Rh(hfac)(CO)2 adsorbed on Rh(111) precovered with 2.5 CH3 per nm², 1.57 nm² cell, hfac: hexafluoroacetylacetonate
functional: rev-vdW-DF2
remark: the search may have missed a lower arrangement of the layer
shortest Rh(adsorbate)–Rh(surface) bond length: 2.49 angstrom
closest C(ads)–Rh(surf) contact: 1.97 angstrom
closest O(ads)–Rh(surf) contact: 2.36 angstrom
longest Rh-C bond length in the adsorbate: 2.02 angstrom
longest C-O bond length in the adsorbate: 1.35 angstrom
longest Rh-O bond length in the adsorbate: 2.15 angstrom